an Al vacancy near the Si<sub>3</sub>N<sub>4</sub>/polar-Al<sub>0.25</sub>Ga<sub>0.75</sub>N interfaces (distance into Al<sub>0.25</sub>Ga<sub>0.75</sub>N from interface 1 of 5.8 Å, interface 1 being the metal-polar (0001) face of Al<sub>0.25</sub>Ga<sub>0.75</sub>N against Si<sub>3</sub>N<sub>4</sub>, neighbours 4 N) was studied in HSE06 (remark: one site in one model; a metastable level; a broken-symmetry spin state; this method missed its lab check), where its vertical charge transition level above the Al<sub>0.25</sub>Ga<sub>0.75</sub>N VBM (charge +1 → 0) equals 1.23 eV, its relaxation energy after the vertical transition from charge +1 to 0 equals 0.37 eV, its vertical charge transition level above the Al<sub>0.25</sub>Ga<sub>0.75</sub>N VBM (charge 0 → +1) equals 0.50 eV, its relaxation energy after the vertical transition from charge 0 to +1 equals 0.36 eV and its configuration coordinate displacement ΔQ for the +1/0 transition equals 1.5 amu^½ Å.